First-principles data

At the PBEsol level, Si_Ti–V_Ti defect complex in Ti$_5$Si$_3$ (P6$_3$/mcm, No. 193) (remark: the same calculation in r2SCAN missed its lab check on diffusion in compounds) shows an effective formation energy (stoichiometric crystal at 300 °C) of 6.08 eV.
According to rev-vdW-DF2, the reaction Ru(CH2CHCHCH2)(PhEt)(g) + 4 CH3OH(g) → Ru(s) + 3 CH3CH2CHCH2(g) + 4 HCHO(g) (PhEt: ethylbenzene) (remark: this method missed its lab check, putting depositions too far uphill) has an electronic reaction energy of 1.98 eV, a reaction free energy with each gas at 1 bar (200 °C) of -0.21 eV, a reaction free energy with each gas at 1 bar (300 °C) of -0.59 eV and a reaction free energy with each gas at 1 bar (400 °C) of -0.97 eV.